DFT results

Cs2MnBr2Cl4 (I4/mmm) by hybrid DFT (HSE06) -> calculated smallest direct gap 1.68 eV
Co-Pt compound Co4Pt5 (I4/mmm, No. 139) by DFT (r2SCAN) -> ρ × λ (worst axis) 11.3 ×10⁻¹⁶ Ω m², current spin polarization 58 %
Te2Se (Pnnm, No. 58) by r²SCAN+rVV10 -> number of 5s electrons per tellurium atom in filled states 1.9, occupied Te 5s band center relative to the valence band maximum -11.63 eV, number of 5p electrons per tellurium atom in filled states 3.9, occupied Te 5p band center relative to the valence band maximum -3.34 eV, number of 4p electrons per selenium atom in filled states 4.2, occupied Se 4p band center relative to the valence band maximum -3.76 eV
Ni(SO4)2 (C2/m, No. 12) by r²SCAN+U+rVV10 -> 300 K effective density of valence-band states N_V 6.7e+20 per cm³, energy separation to the next valence band of the same spin 0.08 eV, magnitude of the VBM offset between spin channels 0.25 eV
lanthanum yttrium gold silicide (LaYAuSi3) (Fmmm, No. 69) by DFT (r2SCAN) -> mean atomic volume 21 Å³ per atom
Hf2Co3Si5 (Cmc21) by DFT (r2SCAN) -> calculated energy band gap 0.0 eV
potassium gold bromide (KAuBr4) (P2_1/c, No. 14) by r²SCAN+rVV10 -> ∂E_g/∂p -81.9 meV/GPa, calculated dE_g/d ln V 1.26 eV, calculated direct band gap deformation potential ∂E_g,dir/∂ln V 1.26 eV, bulk modulus 15.4 GPa
LaNiRu2Ga4 (R-3m) by DFT (r2SCAN) -> lanthanum 5d density of states at the Fermi energy per eV per lanthanum atom 0.79, lanthanum 4f density of states at the Fermi energy per eV per lanthanum atom 0.11, nickel 3d density of states at the Fermi energy per eV per nickel atom 0.47, ruthenium 4d density of states at the Fermi energy per eV per ruthenium atom 0.87, gallium 4s density of states at the Fermi energy per eV per gallium atom 0.024, gallium 4p density of states at the Fermi energy per eV per gallium atom 0.26
Ag2AuAl (C2/m) by DFT (r2SCAN) -> ρ × λ (worst axis) 12.2 ×10⁻¹⁶ Ω m²
iron indium tin sulfide (Fe3InSnS2) (R-3m, No. 166) by DFT (r2SCAN) -> iron 3d density of states at the Fermi energy per eV per iron atom 0.47, indium 5s density of states at the Fermi energy per eV per indium atom 0.17, indium 5p density of states at the Fermi energy per eV per indium atom 0.11, tin 5s density of states at the Fermi energy per eV per tin atom 0.049, tin 5p density of states at the Fermi energy per eV per tin atom 0.17, sulfur 3p density of states at the Fermi energy per eV per sulfur atom 0.16
strontium cobalt ruthenium oxide (Sr3CoRuO6) (C2/c, No. 15) by hybrid DFT (HSE06) -> calculated energy band gap 2.1 eV
Rb-Au-Tl compound RbAu2Tl2 (C2/m, No. 12) by DFT (r2SCAN) -> Au–Au nearest-neighbor distance 2.87 Å, minimum gold–thallium bond distance d_min 2.92 Å, minimum rubidium–gold bond distance d_min 3.45 Å
silver tin selenide (Ag4SnSe4) (Cmcm, No. 63) by r²SCAN+rVV10 -> calculated energy band gap 0.0 eV
Ba3CaCuSi6O17 (Ama2) by r²SCAN shifted to the HSE06 gap -> lowest photon energy with direct absorption coefficient α_dir ≥ 1 μm⁻¹ 4.99 eV, calculated onset energy in excess of the band gap E_g 0.59 eV, lowest photon energy with direct absorption coefficient α_dir ≥ 10 μm⁻¹ 8.71 eV, absorption coefficient at 589 nm from direct transitions 0.00 per μm, ideal solar cell efficiency η (thickness L = 0.5 μm, direct absorption) 0.0 %
La2TiRh4Ge3 (P-4m2) by DFT (r2SCAN) -> absolute value of the nuclear quadrupole coupling constant of titanium 14.1 MHz, position of the highest-frequency peak in the titanium NQR spectrum 3.02 MHz
ordered Sr0.5Ca0.5Y2S4 (R3m, No. 160) by r²SCAN+rVV10 -> shear modulus μ 15.3 GPa, modulus of elasticity in tension 42.3 GPa, Poisson's ratio (μ) 0.39, mass density 3.21 g/cc, bulk modulus 61.6 GPa, A_U 1.4